Calculated properties

* BaSnF₄ in P4/nmm: rev-vdW-DF2 calculated widest DOS gap near the Fermi level EF 3.547 eV, calculated occupied-unoccupied gap 3.547 eV
* ordered Si₀.₅Ge₀.₂₅Sn₀.₂₅(112̄0) surface in R3m, 8.3 Å layer with hydrogen surface passivation: HSE06 calculated Eg (direct) 1.805 eV